We ran r²SCAN+rVV10 on a free-standing (100) film of 5 cation layers cut from body-centred tetragonal (P42/mnm) AlN (indexed on a 5.3 × 5.3 × 3.1 Å cell, bare) (remark: not checked against measurements) and found that its mean interplanar spacing of cation planes 1 and 2 over both film surfaces, indexed from each surface inwards is 2.497 angstrom and its mean interplanar spacing of cation planes 2 and 3 over both film surfaces, indexed from each surface inwards is 2.603 angstrom.

When the gas-phase dissociative ionization e⁻ + AcOtBu → tBu + OAc⁺ (rearranged) + 2 e⁻ (parent molecule: tert-butyl acetate) is calculated with PBE0-D3(BJ)//ωB97X-D3(BJ), the thermochemical threshold E_th(0 K) is 11.31 eV.

When gaseous PdS⁻ (doublet, anion of: palladium monosulfide) is calculated with ωB97X-D3(BJ), the q_Hirshfeld(Pd) is -0.16 e, the q_Hirshfeld(S) is -0.84 e, the Hirshfeld N_α − N_β for the Pd atom is 0.35 and the Hirshfeld N_α − N_β for the S atom is 0.65.

We ran PBEsol + Kubo-Greenwood on randomly placed B atoms on Si sites in NiSi (Pnma) (3.1 per 100 lattice sites, or 6% of the Si sites, atoms at rest, averaged over directions) (remark: not checked against measurements; the extrapolation to zero broadening is over 20% unsure) and found that its residual electrical resistivity is 10.6 uOhm cm and its specific residual resistivity of the defects ρ_0/c is 3.4 μΩ cm per % of sites.

We ran CCSD(T)//PBE0-D3(BJ) on the gas-phase reaction SnMe3(NEt2) → SnHMe3 + EtN=CHMe (remark: not checked against measurements) and found that its single-step enthalpy barrier at 298 K is 246.7 kJ/mol.

When the reaction HfI4 → HfI4* (between the inhibitors) at a full inhibitor layer of ethanol (bound by EtOH → C2H5O* + ½ H2; 5.7 per nm²), less one molecule per cell, on pristine Ru(0001) (1.57 nm² supercell) is calculated with r²SCAN+rVV10 (remark: not checked against measurements; the inhibitors move aside, over an unknown barrier; the top may be a constrained point on the way into the layer), the energy of the transition state with respect to the separated reactants is -0.52 eV.

We ran ωB97M-V//ωB97X-D3(BJ) on the gas-phase dissociation SiHMe⁺ → SiH + CH3⁺ (remark: not checked against measurements) and found that its fragmentation energy at 0 K is 4.63 eV.

When Al(CH3)F2 adsorbed on Al/Co-terminated CoAl(110) is calculated with rev-vdW-DF2 (remark: some starts fell apart, so it may be short-lived), the minimum bond length from adsorbed-species aluminum to surface cobalt is 2.39 angstrom, the d_min(Al_ads-Al_surf) is 2.84 angstrom, the minimum bond length from adsorbed-species fluorine to surface aluminum is 1.92 angstrom, the d_Al–C of the adsorbed species is 1.95 angstrom, the d_C–H of the adsorbed species is 1.10 angstrom and the d_Al–F of the adsorbed species is 1.83 angstrom.

When a freestanding Hf0.5Zr0.5O2 membrane with (001) faces and 6 cation layers, derived from the monoclinic P21/c polymorph (Hf/Zr/Hf/Zr plane sequence, 2 O replaced per side per 27 Å² cell, with 2 F for every O removed) is calculated with HSE06 on r²SCAN+rVV10 geometries (remark: this method missed its lab check; the k-mesh can miss a band edge), the mean bulk-based ionization potential (IP) of the top and bottom surfaces is 10.27 eV.

We ran RPBE on Cu(100) with Zr in a quarter of its top layer (remark: the added element's arrangement is assumed) and found that its workfunction is 3.53 eV.

When a Zn atom (neighbours O at 1.89, 2.04, 2.15, 2.19 and 2.47 Å; H at 1.78 Å; nearest metal Zn at 2.50 Å; 1.78 Å from the defect) at interstitial H (charge 0; as H on metal; nearest metals Zn at 1.8 Å, Zn at 1.8 Å, Zn at 1.8 Å, In at 2.9 Å and Zn at 3.3 Å) in a-InGaZnO (In:Ga:Zn = 5:1:6) is calculated with r²SCAN (remark: a learned potential made the glass; the structure isn't a minimum in HSE06; this form is never the stable one in HSE06), the site-projected s spin magnetisation (PAW sphere) is -0.004 electrons, the on-site p spin magnetisation within the PAW radius is -0.006 electrons and the d spin density integrated over the atom's PAW sphere is 0.060 electrons.

We ran r²SCAN+rVV10 on a freestanding HfO2 membrane with (111) faces and 5 cation layers, derived from the monoclinic P21/c polymorph (ε_xx = ε_yy = -1.5%, clean slab) (remark: not checked against measurements) and found that its average bond length d_avg of surface O coordinated to 2 metal atoms is 1.99 angstrom, its average net atomic charge (Bader) of surface oxygen with 2 cation neighbors is -1.26 e, its average bond length d_avg of surface O coordinated to 3 metal atoms is 2.13 angstrom, its average net atomic charge (Bader) of surface oxygen with 3 cation neighbors is -1.33 e, its average bond length d_avg of surface O coordinated to 4 metal atoms is 2.19 angstrom and its average net atomic charge (Bader) of surface oxygen with 4 cation neighbors is -1.34 e.